| Compound | Space group | Case | Method | Remark | Volume [Å³ per atom] |
|---|---|---|---|---|---|
| CaPtTe | I41md | - | PET-OMat-S (machine-learned potential) | - | 25.5 |
| La2Ag4ZnIn3 | Amm2 | - | PBEsol | - | 22.9 |
| ZrTiNi6 | Cmmm | - | PBEsol | - | 12.0 |
| YScCuNi | F-43m | - | LDA | - | 16.9 |
| Al<sub>2</sub>NiPtIr<sub>2</sub> | P4mm | - | vdW-DF3-opt1 | - | 13.3 |
| ZnMg<sub>2</sub>O<sub>3</sub> | I4/mmm | at a pressure of 16 GPa | SCAN+rVV10 | - | 8.7 |
| Ni<sub>4</sub>N | Pm-3m | biaxially strained by -2.4% in the (001) plane | HSE06 | doubtful: the cells may be in different spin or electronic states, so their differences needn't come from the stated change | 10.1 |
| Cs4Zn2SnSi | Amm2 | - | SCAN | - | 40.6 |